Computed values

HSE06 on r2SCAN geometries predicts that an O atom (bonded to 3 In and 1 Zn; to 2 In and 2 Zn without the defect; 1.91 Å from the defect) at an O vacancy holding one H (charge +1; as H on metal; the missing O was bonded to 1 In and 3 Zn; nearest metals Zn at 1.7 Å, In at 1.9 Å, Zn at 2.2 Å, Zn at 2.7 Å and In at 3.3 Å) in amorphous InZnO_x (In/Zn = 1/2) (remark: such values missed their lab check; a learned potential made the glass) has a ¹⁷O NMR quadrupolar coupling parameter C_Q of 2.85 MHz.
LAK on r2SCAN geometries gives an O atom (bonded to 2 Ga and 1 Zn; 3.54 Å from the defect) at interstitial H (charge -1; as H on metal; nearest metals In at 1.9 Å, Ga at 1.9 Å, Zn at 2.6 Å, Ga at 2.8 Å and Zn at 3.1 Å) in In-Ga-Zn oxide (amorphous, 1:4:1 metal atomic ratio) (remark: such values missed their lab check; a learned potential made the glass; usually not the lowest form at this charge; includes a lasting rearrangement of the glass) a ¹⁷O NMR quadrupolar coupling parameter C_Q of 3.38 MHz.
LAK on r2SCAN geometries gives an O atom (bonded to 3 In at 2.12 to 2.23 Å) in In2O3 with an amorphous structure (undefected host, quenched structure no. 7) (remark: such values missed their lab check; a learned potential made the glass) a ¹⁷O NMR quadrupolar coupling parameter C_Q of 2.56 MHz.
r2SCAN with semicore states gives an O atom (bonded to 3 In and 1 Ga at 1.93 to 2.28 Å) in amorphous In-Ga-Zn oxide (In:Ga:Zn = 4:1:1) (defect-free, quenched sample 6) (remark: such values missed their lab check; a learned potential made the glass; the sign means little, as η is near 1) a ¹⁷O NMR quadrupolar coupling parameter C_Q of 2.22 MHz.
HSE06 on r2SCAN geometries gives an O atom (bonded to 3 In and 1 Zn; 3.03 Å from the defect) at interstitial H (charge -1; as a hydroxyl; nearest metals In at 2.4 Å, In at 2.7 Å, In at 2.7 Å, In at 3.3 Å and In at 3.4 Å) in amorphous InZnO_x (In/Zn = 2/1) (remark: such values missed their lab check; a learned potential made the glass; it may ionize in a larger cell; metals trap two of the electrons, and in HSE06 such forms are almost never as stable as charge +1) a ¹⁷O NMR quadrupolar coupling parameter C_Q of 3.05 MHz.
LAK on r2SCAN geometries predicts that an O atom (bonded to 4 Zn at 1.86 to 2.03 Å) in amorphous InZnO_x (In/Zn = 1/5) (undefected host, quenched structure no. 4) (remark: such values missed their lab check; a learned potential made the glass) has a ¹⁷O NMR quadrupolar coupling parameter C_Q of -2.69 MHz.
LAK on r2SCAN geometries gives an O atom (bonded to 1 In and 2 Ga; 3.36 Å from the defect) at interstitial H (charge -1; as a hydroxyl; nearest metals Zn at 2.4 Å, Zn at 2.5 Å, In at 2.7 Å, In at 3.0 Å and Zn at 3.1 Å) in In-Ga-Zn oxide (amorphous, 5:1:3 metal atomic ratio) (remark: such values missed their lab check; a learned potential made the glass; it may ionize in a larger cell; metals trap two of the electrons, and in HSE06 such forms are almost never as stable as charge +1) a ¹⁷O NMR quadrupolar coupling parameter C_Q of 4.14 MHz.
LAK on r2SCAN geometries gives an O atom (bonded to 1 In and 2 Ga; 3.82 Å from the defect) at an O vacancy holding one H (charge +1; as H on metal; the missing O was bonded to 3 In; nearest metals In at 2.0 Å, In at 2.1 Å, In at 2.4 Å, Ga at 3.1 Å and Zn at 3.3 Å) in In-Ga-Zn oxide (amorphous, 2:3:1 metal atomic ratio) (remark: such values missed their lab check; a learned potential made the glass; the sign means little, as η is near 1) a ¹⁷O NMR quadrupolar coupling parameter C_Q of -5.18 MHz.
DFT (r2SCAN) gives an O atom (bonded to 3 In and 1 Zn; to 3 In without the defect; 3.56 Å from the defect) at an O vacancy (charge +2; the missing O was bonded to 4 In; nearest metals In at 1.7 Å, In at 2.5 Å, In at 2.7 Å, In at 2.7 Å and Zn at 3.5 Å) in amorphous InZnO_x (In/Zn = 1/1) (remark: such values missed their lab check; a learned potential made the glass; the structure isn't a minimum in HSE06) a ¹⁷O NMR quadrupolar coupling parameter C_Q of 2.36 MHz and an EFG asymmetry parameter η of 0.76.
r2SCAN with semicore states predicts that an O atom (bonded to 1 Ga and 3 Zn at 1.90 to 2.12 Å) in amorphous GaZnO_x (Ga/Zn = 1/2) (undefected host, quenched structure no. 5) (remark: such values missed their lab check; a learned potential made the glass; the sign means little, as η is near 1) has a ¹⁷O NMR quadrupolar coupling parameter C_Q of -3.26 MHz.
DFT (r2SCAN) predicts that an O atom (bonded to 1 Ga and 3 Zn; 3.23 Å from the defect) at interstitial H (charge +1; as a hydroxyl; nearest metals Zn at 2.4 Å, Ga at 2.5 Å, Zn at 2.6 Å, Zn at 2.6 Å and Zn at 2.8 Å) in amorphous Ga-Zn oxide (Ga:Zn = 1:5) (remark: such values missed their lab check; a learned potential made the glass; includes a lasting rearrangement of the glass) has a ¹⁷O NMR quadrupolar coupling parameter C_Q of 2.38 MHz and an EFG asymmetry parameter η of 0.87.
HSE06 on r2SCAN geometries predicts that an O atom (bonded to 1 Ga and 3 Zn; 3.84 Å from the defect) at an O vacancy (charge +2; the missing O was bonded to 4 Zn; nearest metals Zn at 1.9 Å, Zn at 2.2 Å, Zn at 2.4 Å, Zn at 2.7 Å and Zn at 2.9 Å) in amorphous In-Ga-Zn oxide (In:Ga:Zn = 1:1:2) (remark: such values missed their lab check; a learned potential made the glass) has a ¹⁷O NMR quadrupolar coupling parameter C_Q of 2.96 MHz.
DFT (r2SCAN) gives an O atom (bonded to 2 Ga and 2 Zn; 2.86 Å from the defect) at an O vacancy holding one H (charge -1; as H on metal; the missing O was bonded to 1 In and 2 Ga; nearest metals Ga at 1.9 Å, In at 2.0 Å, Ga at 2.5 Å, Zn at 2.7 Å and In at 3.1 Å) in amorphous In-Ga-Zn oxide (In:Ga:Zn = 1:2:1) (remark: such values missed their lab check; a learned potential made the glass; metals trap two of the electrons, and in HSE06 such forms are almost never as stable as charge +1; includes a lasting rearrangement of the glass) a ¹⁷O NMR quadrupolar coupling parameter C_Q of -1.39 MHz and an EFG asymmetry parameter η of 0.72.
DFT (r2SCAN) gives an O atom (bonded to 2 In and 1 Zn; to 3 In and 1 Zn without the defect; 2.91 Å from the defect) at an O vacancy holding two H (charge +2; as one H on metal and a hydroxyl; the missing O was bonded to 1 In and 3 Zn; nearest metals In at 1.9 Å, Zn at 2.2 Å, Zn at 2.2 Å, Zn at 2.3 Å and In at 3.3 Å) in amorphous InZnO_x (In/Zn = 1/3) (remark: such values missed their lab check; a learned potential made the glass) a ¹⁷O NMR quadrupolar coupling parameter C_Q of -2.41 MHz and an EFG asymmetry parameter η of 0.57.
LAK on r2SCAN geometries predicts that an O atom (bonded to 1 Ga and 3 Zn; 2.96 Å from the defect) at an O vacancy holding one H (charge +1; as H on metal; the missing O was bonded to 2 Ga and 2 Zn; nearest metals Ga at 1.8 Å, Ga at 1.9 Å, Zn at 2.5 Å, Zn at 2.7 Å and Zn at 3.3 Å) in In-Ga-Zn oxide (amorphous, 1:1:4 metal atomic ratio) (remark: such values missed their lab check; a learned potential made the glass; includes a lasting rearrangement of the glass) has a ¹⁷O NMR quadrupolar coupling parameter C_Q of -2.76 MHz.
HSE06 on r2SCAN geometries gives an O atom (bonded to 2 Ga and 1 Zn; 2.33 Å from the defect) at interstitial H (charge -1; as a hydroxyl; nearest metals Ga at 2.4 Å, Ga at 2.6 Å, Zn at 2.7 Å, Ga at 2.8 Å and Ga at 2.8 Å) in amorphous GaZnO_x (Ga/Zn = 1/1) (remark: such values missed their lab check; a learned potential made the glass; metals trap two of the electrons) a ¹⁷O NMR quadrupolar coupling parameter C_Q of 4.47 MHz.
DFT (r2SCAN) gives an O atom (bonded to 3 Ga; 3.40 Å from the defect) at an O vacancy (charge 0; the missing O was bonded to 3 Ga; nearest metals Ga at 1.5 Å, Ga at 1.7 Å, Ga at 2.4 Å, Ga at 3.1 Å and Ga at 3.4 Å) in amorphous GaZnO_x (Ga/Zn = 5/1) (remark: such values missed their lab check; a learned potential made the glass) a ¹⁷O NMR quadrupolar coupling parameter C_Q of 5.72 MHz and an EFG asymmetry parameter η of 0.52.
LAK on r2SCAN geometries predicts that an O atom (bonded to 2 In, 1 Ga and 1 Zn at 1.86 to 2.48 Å) in In-Ga-Zn oxide (amorphous, 3:2:1 metal atomic ratio) (undefected host, quenched structure no. 8) (remark: such values missed their lab check; a learned potential made the glass; the sign means little, as η is near 1) has a ¹⁷O NMR quadrupolar coupling parameter C_Q of -3.52 MHz.
LAK on r2SCAN geometries predicts that an O atom (bonded to 2 In, 1 Ga and 1 Zn; 2.89 Å from the defect) at an O vacancy holding one H (charge +1; as H on metal; the missing O was bonded to 2 In and 2 Zn; nearest metals Zn at 2.0 Å, In at 2.1 Å, In at 2.4 Å, Zn at 2.5 Å and Zn at 3.5 Å) in In-Ga-Zn oxide (amorphous, 2:1:3 metal atomic ratio) (remark: such values missed their lab check; a learned potential made the glass) has a ¹⁷O NMR quadrupolar coupling parameter C_Q of 1.69 MHz.
LAK on r2SCAN geometries gives an O atom (bonded to 3 In and 1 Ga; to 2 In and 1 Ga without the defect; 2.42 Å from the defect) at interstitial H (charge -1; as H on metal; nearest metals In at 1.9 Å, In at 1.9 Å, Ga at 2.3 Å, In at 3.2 Å and Ga at 3.3 Å) in amorphous In-Ga oxide (In:Ga = 2:1) (remark: such values missed their lab check; a learned potential made the glass; usually not the lowest form at this charge) a ¹⁷O NMR quadrupolar coupling parameter C_Q of -2.49 MHz.
HSE06 on r2SCAN geometries predicts that an O atom (bonded to 2 In and 1 Zn; to 3 In and 1 Zn without the defect; 2.88 Å from the defect) at an O vacancy holding one H (charge -1; as H on metal; the missing O was bonded to 4 In; nearest metals In at 1.9 Å, In at 2.0 Å, In at 2.3 Å, In at 2.9 Å and Zn at 3.7 Å) in amorphous InZnO_x (In/Zn = 5/1) (remark: such values missed their lab check; a learned potential made the glass; it may ionize in a larger cell; metals trap two of the electrons, and in HSE06 such forms are almost never as stable as charge +1) has a ¹⁷O NMR quadrupolar coupling parameter C_Q of 4.13 MHz.
DFT (r2SCAN) gives an O atom (neighbours Ga at 1.98 Å (which has 4 O), In at 2.10 Å (5 O), Zn at 2.11 Å (4 O); 2.47 Å from the defect) at an O vacancy holding one H (charge +1; as H on metal; the missing O was bonded to 1 In, 1 Ga and 1 Zn; nearest metals Ga at 1.8 Å, Zn at 2.0 Å, In at 2.2 Å, In at 3.3 Å and In at 3.7 Å) in amorphous In-Ga-Zn oxide (In:Ga:Zn = 10:1:1) (remark: such values missed their lab check; a learned potential made the glass; the structure isn't a minimum in HSE06) a ¹⁷O NMR quadrupolar coupling parameter C_Q of -3.99 MHz and an EFG asymmetry parameter η of 0.71.
LAK on r2SCAN geometries predicts that an O atom (bonded to 2 In, 1 Ga and 1 Zn; to 3 In and 1 Ga without the defect; 1.87 Å from the defect) at an O vacancy (charge 0; the missing O was bonded to 2 In, 1 Ga and 1 Zn; nearest metals Ga at 2.2 Å, Zn at 2.2 Å, In at 2.3 Å, In at 2.6 Å and In at 3.0 Å) in amorphous In-Ga-Zn oxide (In:Ga:Zn = 2:1:1) (remark: such values missed their lab check; a learned potential made the glass; includes a lasting rearrangement of the glass) has a ¹⁷O NMR quadrupolar coupling parameter C_Q of 2.66 MHz.
HSE06 on r2SCAN geometries gives an O atom (bonded to 1 In and 2 Ga; 3.16 Å from the defect) at an O vacancy holding one H (charge -1; as H on metal; the missing O was bonded to 1 In and 2 Ga; nearest metals Ga at 1.4 Å, Ga at 1.6 Å, In at 2.4 Å, Ga at 2.9 Å and Ga at 3.4 Å) in amorphous InGaO_x (In/Ga = 1/5) (remark: such values missed their lab check; a learned potential made the glass; metals trap two of the electrons, and in HSE06 such forms are almost never as stable as charge +1) a ¹⁷O NMR quadrupolar coupling parameter C_Q of 5.85 MHz.